We ran hybrid DFT (HSE06) on a defect pair of a strontium atom occupying a hafnium lattice site and an aluminum atom occupying a hafnium lattice site in baddeleyite-type hafnium dioxide (remark: the host may rearrange around Al_Hf–Sr_Hf(+1); a lower state of Al_Hf–Sr_Hf(+1) may be missing; shallow levels aren't counted) and found that its highest stable charge is 1 e. We ran hybrid DFT (HSE06) on P_i migration in indium sesquioxide (bixbyite, charge state +5) (remark: r2SCAN's barrier changed by -0.57 eV from the smaller supercell to the larger, so it may not be converged in the cell's size; r2SCAN's value in the smaller cell, where this and the later corrections are taken, differs from the larger cell's by 0.26 eV; this method missed its lab check) and found that its migration barrier (in all three dimensions) is 1.90 eV. We ran r2SCAN+U on the (1 1 0) surface plane of TiCr2La2BaO9 in Cmmm, #65 (a half-occupied layer of BaO termination above CrO2) and found that its moment within spheres of topmost atoms (Cr) is 2.20 μB. When the (0 1 0) surface plane of β-trilithium tantalate (Li3O3 termination above TaO, from the bulk band edges) is calculated with hybrid DFT (HSE06), the electron affinity is 1.05 eV.